First-principles data

r²SCAN run on ordered In0.125Al0.875N (space group Cm), Ru interstitial, ordered phase of the alloy (remark: the spin is unsure; a lower state may be missing) finished: number of unpaired spins in charge state +3 = 1, number of unpaired spins in charge state +2 = 0.0, number of unpaired spins in charge state +1 = 1, number of unpaired spins in charge state 0 = 0.0, number of unpaired spins in charge state -1 = 1, number of unpaired spins in charge state -2 = 0.0
r²SCAN run on diamond (C), substitutional Ce finished: number of unpaired spins in charge state +2 = 0.0, number of unpaired spins in charge state +1 = 1, number of unpaired spins in charge state 0 = 0.0, number of unpaired spins in charge state -1 = 1, local magnetic moment on the Ce atom in charge state +1, within its PAW sphere = 0.33 μB, local magnetic moment on the Ce atom in charge state -1, within its PAW sphere = 0.59 μB
r²SCAN run on LiNbO3-type LiO3Ta, W interstitial (remark: the spin is unsure; a lower state may be missing; the guest may have taken a host atom's site) finished: number of unpaired spins in charge state +6 = 0.0, number of unpaired spins in charge state +5 = 1, number of unpaired spins in charge state +4 = 2, number of unpaired spins in charge state +3 = 3, number of unpaired spins in charge state +2 = 2, local magnetic moment on the W atom in charge state +5, within its PAW sphere = 0.80 μB
r²SCAN run on α-Ga2O3 (space group R-3c), Nb-for-Ga substitution (remark: the spin is unsure) finished: number of unpaired spins in charge state +2 = 0.0, number of unpaired spins in charge state +1 = 1
r²SCAN run on alpha-N4Si3 (space group P31c), As-for-N substitution, 6c site, 3-fold coordinated by silicon, average site–Si distance 1.73 Å finished: number of unpaired spins in charge state +4 = 0.0, number of unpaired spins in charge state +2 = 0.0, number of unpaired spins in charge state +1 = 1, number of unpaired spins in charge state 0 = 0.0, number of unpaired spins in charge state -2 = 0.0, local magnetic moment on the As atom in charge state +1, within its PAW sphere = 0.34 μB
r2SCAN+rVV10 run on α-OSn, B-for-O substitution finished: number of unpaired spins in charge state +2 = 1
r²SCAN run on polar orthorhombic O2Zr, Ti interstitial (remark: the spin is unsure; a lower state may be missing) finished: number of unpaired spins in charge state +4 = 0.0, number of unpaired spins in charge state +3 = 1, number of unpaired spins in charge state +2 = 2, number of unpaired spins in charge state +1 = 1, number of unpaired spins in charge state 0 = 0.0, local magnetic moment on the Ti atom in charge state +3, within its PAW sphere = 0.63 μB
r²SCAN run on α-AlF3 (space group R-3c), B-for-Al substitution finished: number of unpaired spins in charge state +1 = 1, number of unpaired spins in charge state 0 = 0.0, number of unpaired spins in charge state -1 = 1, local magnetic moment on the B atom in charge state -1, within its PAW sphere = 0.52 μB